First-principles data

Within DFT-r2SCAN, an In atom (neighbours O at 2.09, 2.14, 2.24, 2.25, 2.37 and 2.39 Å; nearest metal Ga at 3.14 Å; 4.68 Å from the defect) at an O vacancy (charge +1; the missing O was bonded to 1 In, 2 Ga and 1 Zn; nearest metals Ga at 1.8 Å, In at 2.3 Å, Zn at 2.7 Å, Ga at 2.8 Å and Zn at 3.2 Å) in amorphous In-Ga-Zn-O (In:Ga:Zn = 1:4:1) (remark: not checked against measurements; a learned potential made the glass; this method's Ga and In couplings were 30 to 70% too small in two measured radicals; the isotropic part lacks core polarization; this form is never the stable one in HSE06) is found to have a ¹¹⁵In isotropic hyperfine coupling constant of 94.6 MHz, a smallest-magnitude eigenvalue of the In-115 hyperfine matrix of 93.8 MHz, a middle eigenvalue of the In-115 hyperfine matrix (ordered by magnitude) of 94.0 MHz and a largest-magnitude principal value of the ¹¹⁵In hyperfine tensor of 95.9 MHz.

Within ωB97M-V/C-PCM//B3LYP-D4, the breaking of the In-O bond in [In(OH)3-OSi(OH)3]⁻ (a model cluster for indium silicate) by H3PO4 in aqueous solution (plus 3 explicit H2O, etchant conc. 1 M, route beginning with attachment of the incoming group to the metal) (remark: this method missed its lab check; includes the metal's uptake of water; the metal may hold too few waters; forms with a further bridge, which can be much lower, were left out) is found to have a relative Gibbs energy of the pre-reactive complex (25 °C, separated reactants as zero) of -52.1 kJ mol⁻¹, a G_rel of the 1st intermediate (intact bond, new metal-bound group other than H2O, T = 25 °C, referenced to separated reactants) of -71.8 kJ mol⁻¹, a ΔG of TS2 vs. separated reactants (H transfer, 25 °C) of -55.7 kJ mol⁻¹, a Gibbs energy of the 2nd intermediate with respect to the infinitely separated reactants at 25 °C (bond retained, new group other than water coordinated to the metal) of -61.6 kJ mol⁻¹, a ΔG(separated reactants → In-O cleavage TS3) at 25 °C of -32.2 kJ mol⁻¹ and a Gibbs energy ΔG of the post-reactive complex relative to the reactants at infinite separation (25 °C) of -39.8 kJ mol⁻¹.

Within DFT-HSE06, Hf on As's site in monoclinic As2Se3 in P21/c (on the 4e site with 3 Se neighbours at a mean 2.42 Å, with the pure elements as reservoirs) (remark: a hybrid suits this metal reservoir poorly; not checked against measurements) is found to have a formation energy (EF = Eg/2) of -2.24 eV, a q minimizing the formation energy E_f(q) at EF = Eg/2 above the VBM of 1 e, a formation energy at the VBM for charge state +1 of -3.27 eV, a formation energy at the VBM for charge state 0 of -1.85 eV, a formation energy at the VBM for charge state -1 of -0.23 eV and a formation energy at the VBM for charge state -2 of 1.58 eV.

NH2* on Br-precovered Mo(110), 3.6 Br nm⁻² (supercell area of 1.12 nm²) was studied in RPBE//rev-vdW-DF2 (remark: the same calculation in rev-vdW-DF2 missed its lab check on clean surfaces), where its formation energy relative to NH3(g) and H2(g) equals -0.63 eV and its shift in adsorption energy vs. the clean surface (positive if weaker) equals 0.10 eV.

Within DFT (LDA), monoclinic (P21/c) Hf0.5Zr0.5O2 with Gd on 6.25% of the cation sites and compensating vacancies on 1.56% of the O sites (clamped to the polar phase's (001) plane at +2% biaxial strain, in its own lowest orientation, one quasi-random Hf15Zr15Gd2O63 cell) (remark: not checked against measurements) is found to have a smallest pseudocubic lattice constant of 5.115 Å, an intermediate pseudocubic lattice parameter of 5.123 Å and a pseudocubic long-axis length of 5.317 Å.

A nearest-neighbor Si(Ga)–O(i) pair in indium gallium zinc oxide InGaZnO4 in P2/m (chemically ordered cations, lowest-energy relaxed structure in each charge state) was studied in DFT-HSE06 (remark: not checked against measurements), where its ε(+1/-1) − Ev equals 2.15 eV, its rate of change with pressure of ET − EV for the (+1/-1) level equals -11 meV/GPa and its pressure coefficient of EC − ε(+1/-1) equals 34 meV/GPa.

SiI3OCH3 surface species on a NbSi2(10-12) slab with silicon termination was studied in detailed balance with unit sticking on rev-vdW-DF2 (remark: this method missed its lab check on binding energies), where its log10 of the rate constant for desorption in s⁻¹ at 200 °C equals 10.1, its log10 of the rate constant for desorption in s⁻¹ at 300 °C equals 11.4 and its log10 of the rate constant for desorption in s⁻¹ at 400 °C equals 12.3.

The reaction BuSH → SBu* + H* (by S-H scission; BuSH = butanethiol) on clean Ru(0001) (1.01 nm² periodic slab, gas held at 10 Pa) was studied in transition-state theory on rev-vdW-DF2//r²SCAN+rVV10 (remark: this method missed its lab check on sticking probabilities), where its log₁₀ of the net reaction rate per surface site (s⁻¹) at 150 °C, side reactions ignored equals 4.4, its log₁₀ of the net reaction rate per surface site (s⁻¹) at 250 °C, side reactions ignored equals 4.4, its log₁₀ of the net reaction rate per surface site (s⁻¹) at 350 °C, side reactions ignored equals 4.3 and its log₁₀ of the net reaction rate per surface site (s⁻¹) at 450 °C, side reactions ignored equals 4.3.

Within HSE06 on r²SCAN+rVV10 geometries, tantalum-doped 2H-MoTe2 (P63/mmc) at a doping concentration of 1.6×10²¹ cm⁻³ (12.5% of Mo sites) (bulk layered compound, periodic impurities in the neutral charge state, lattice vectors from r2SCAN+rVV10 before doping, SOC off) (remark: not checked against measurements) is found to have an energy of the conduction valley at K relative to the band edge (undoped host) of 0.175 eV, a change on doping in the energy of the conduction valley at K relative to the band edge of 0.024 eV, a depth of the valence valley at K below the valence band edge (undoped host) of 0.054 eV and a change on doping in the depth of the valence valley at K below the valence band edge of -0.088 eV.

Within r²SCAN+rVV10 with PBEsol's Born charges and ε∞, a rutile cell of 16 TiO2 formula units with 1 Ti replaced with Ba and 1 O atom removed (stress-free P1 phase, most stable arrangement tested, ideal rutile frame with a ≤ b, single-domain state at fixed strain and 0 K) (remark: this method missed its lab check; the rutile cell is partly reconstructed; the rutile cell can't hold a distortion that may lower it; the cell is polar, so this may be a frozen ferroelectric's response; undoped rutile TiO2 comes out much too soft) is found to have a relative permittivity εr in the c direction from the D–E chord between ±1 MV/cm of 75.4, a ΔPc at 1 MV/cm (E ∥ c, stiffer sense) of 6.47 μC/cm2, a capacitive energy density on charging to 1 MV/cm along +c or −c, whichever is dielectrically stiffer of 3.22 J/cm³, a field-induced polarisation along c at 1 MV/cm, softer sense of 6.70 μC/cm2 and a dielectric energy storage density at 1 MV/cm along the more polarizable of the +c and −c directions of 3.37 J/cm³.

In-site-doped InAs (F-43m) with 5.6×10²⁰ Cd atoms per cm³ (3.12% of that sublattice) (non-SOC calculation, ordered array of charge-neutral dopants, undoped r2SCAN+rVV10 cell parameters) was studied in LAK on r²SCAN geometries (remark: the same calculation in HSE06 missed its lab check), where its calculated carrier-induced bandgap shift at matched hole density (undoped host, uniform neutralising background) equals 0.005 eV, its optical gap widening in a charged cell of the undoped host with as many holes and a uniform negative background equals 0.357 eV, its hole optical effective mass (undoped host, same hole concentration, jellium background) equals 0.492 m_0 and its unscreened plasma frequency ħω_p (undoped host, same hole density, compensating jellium) equals 1.25 eV.

One Cl2 molecule in amorphous Si4O5N2 (at one cell's bottleneck, in a ring of 6 Si, 3 N and 3 O atoms, centred 1.85 Å from the nearest atom of the undisturbed glass, closest contact Cl to Si 2.66 Å) was studied in PBE0-D3(BJ) on r²SCAN+rVV10 geometries (remark: not checked against measurements; a learned potential made the glass; for the intact gas, which may also react with the glass), where its percolation barrier for permeation through the glass, measured from the free gas equals 2.57 eV and its overall diffusion barrier along the optimal minimum-energy path (MEP) through the glass, referenced to the lowest-energy site equals 3.05 eV.

(cyclopentadienyl)tris(dimethylamido)hafnium adsorbed on a full inhibitor layer of 1,3-dimethylimidazol-2-ylidene (bound by IMe → C5H7N2* + ½ H2; 3.4 per nm²) on clean W(110) (1.48 nm² periodic slab, gas held at 10 Pa) was studied in transition-state theory on rev-vdW-DF2//r²SCAN+rVV10 (remark: not checked against measurements; with estimated vibrations), where its log10 of the equilibrium fractional coverage of the molecular (non-dissociated) precursor state at 250 °C, ignoring its reactions equals -9.3.

Be(In) in bixbyite In2O3 (In site, CN = 6 (O), d_avg = 2.19 Å, M = 1 μB (q = 0), 0 μB (q = -1)) was studied in DFT-HSE06 (remark: the same atoms are lower as another defect; such energies were too low in their lab check), where its photon energy of vertical emission on electron capture at charge 0, if radiative equals 0.31 eV and its vertical defect-to-conduction-band transition energy, initial charge -1 equals 2.37 eV.

Within r²SCAN+rVV10, a freestanding (100)-oriented HfO2 thin film 6 cation layers thick, cut from the ferroelectric orthorhombic Pca2_1 phase (polar c axis, 2×1 supercell, clean surfaces) (remark: not checked against measurements; the k-mesh can miss a band edge) is found to have a mean ionization potential (IP) of the top and bottom surfaces of 7.67 eV, a mean electron affinity of the two faces of 3.37 eV and a calculated VBM–CBM gap (counting any surface states) of 4.3 eV.

Within r²SCAN+rVV10, the reaction O-H* + RuCpEt(CO)2 → O-Ru(C5H5)(CO)2* + C2H6 (RuCpEt(CO)2 = dicarbonyl(cyclopentadienyl)(ethyl)ruthenium) on TiN(111), with a full layer of O in the places of the next N, and H on one O in three (0.93 nm² cell) (remark: not checked against measurements; a structure isn't fully relaxed; the gaseous product is hardly bound there) is found to have an E(adsorbed products) − E(separated reactants) of -0.04 eV.

Within r²SCAN+rVV10, NH3 adsorbed on bare TaC(100) (coverage 0.78 per nm², intact) is found to have a surface distortion energy of 0.10 eV, a molecular deformation energy on adsorption of 0.01 eV, a ΔE_int of the deformed adsorbate and slab of -1.35 eV, an E_ads,nl (nonlocal dispersion part of the adsorption energy) of -0.17 eV, a ΔZPVE upon adsorption of 0.11 eV and a highest harmonic vibrational frequency of the adsorbate of 3563 cm⁻¹.

an isolated pair of neutral Cr and Tl atoms (lowest electronic state found, relative to the separate atoms) was studied in scalar-relativistic ωB97M-V (remark: not checked against measurements), where its two-body interaction energy at 0.3 Å separation equals 10731.5 eV, its two-body interaction energy at 0.35 Å separation equals 7134.8 eV, its two-body interaction energy at 0.4 Å separation equals 4862.1 eV, its two-body interaction energy at 0.45 Å separation equals 3430.8 eV, its two-body interaction energy at 0.5 Å separation equals 2491.5 eV and its two-body interaction energy at 0.6 Å separation equals 1368.4 eV.

gaseous IrF2⁻ (triplet, anion of: iridium difluoride) was studied in B2GP-PLYP-D3(BJ)//ωB97X-D3(BJ) (remark: the singlet is spin-contaminated, so the true gap is probably about twice this), where its ΔE_elec(singlet − triplet) equals 0.45 eV.

The reaction O-[C3H9Si]* + Zr(NMe2)4 → O-Zr(NMe2)3* + [C3H9Si]NMe2 (Zr(NMe2)4 = tetrakis(dimethylamido)zirconium) at a full inhibitor layer of (dimethylamino)trimethylsilane (bound by SiMe3(NMe2) + H* → SiC3H9* + C2H7N; 2.8 per nm²), less one molecule per cell, on amorphous SiO2 with 4.1 OH per nm² (1.45 nm² cell, gas at 10 Pa) was studied in transition-state theory on rev-vdW-DF2//r²SCAN+rVV10 (remark: not checked against measurements; one patch of a glass that a learned potential made; the slab has a lower form; with estimated vibrations), where its log10 of the forward rate constant from the adsorbed state (s⁻¹) at 250 °C equals -13.6.

Within RPBE//rev-vdW-DF2, the decomposition of surface-bound CH3CHC(O)CHCHCHC to surface-bound CH2CHC(O)CHCHCHC and hydrogen adatom on Rh(111) (remark: not checked against measurements) is found to have a reaction energy relative to isolated adsorbed species, without coadsorbate interactions of 0.07 eV.

Within PBE0-D3(BJ)//ωB97X-D3(BJ), the gas-phase dissociative ionization e⁻ + CHCl → CCl + H⁺ + 2 e⁻ (remark: a ground state's spin is unsure) is found to have a thermodynamic threshold (T = 0 K) of 16.85 eV.

In2O3:Ti (Ia-3, 6.25% of In sites, [Ti] = 1.9×10²¹ cm⁻³) (neutral impurity under periodic boundary conditions, site surrounded by 6 O, site-symmetry group 2, cell held at the undoped r2SCAN lattice, without spin-orbit coupling) was studied in LAK on r²SCAN geometries (remark: not checked against measurements; another form is close in energy, and other methods may prefer it), where its EF relative to the CB edge equals 1.427 eV.

Mo(i) in HfSiO4 in I4_1/amd was studied in DD-RSH-CAM, where its dNN(Mo–O) at q = +6 equals 1.70 Å, its dNN(Mo–O) at q = +5 equals 1.71 Å, its dNN(Mo–O) at q = +3 equals 2.00 Å, its dNN(Mo–O) at q = +2 equals 2.07 Å, its dNN(Mo–O) at q = +1 equals 2.13 Å and its dNN(Mo–O) at q = 0 equals 2.16 Å.